Computed values

| crystal | system | method | remark | initial-state contribution to the O 1s binding energy shift from the average over O atoms in the defect-free film [eV] | initial-state oxygen 1s core-electron binding energy minus that of the same atom without the defect [eV] |
|---|---|---|---|---|---|
| low-density amorphous InGaZnO4 (5.53 g/cm³) | O atom (bonded to 3 Ga; 2.81 Å from the defect) at an O vacancy holding one H (charge +1; as H on metal; the missing O was bonded to 1 In, 1 Ga and 2 Zn; nearest metals Ga at 1.9 Å, Zn at 2.0 Å, In at 2.3 Å, Zn at 2.6 Å and Ga at 3.5 Å) | r2SCAN | not checked against measurements; a learned potential made the glass; without the cell's charged background, about 0.2 eV higher per unit of positive charge; with the core hole its sign may differ | 0.53 | 0.05 |